Simulation summary

GaAl₅Sb₂As₄ in No. 115, interstitial hydrogen | the study of a defect (r2SCAN+rVV10, against HSE06's band edges) | defect's formation energy in mid-gap, under the growth that favours it 1.51 eV
ZnBe2Te3 in P61, Sb on Te's site | the study of a defect (r2SCAN+rVV10, against HSE06's band edges, with one trapped carrier's self-interaction removed) | defect's formation energy in mid-gap, under the growth that favours it 0.12 eV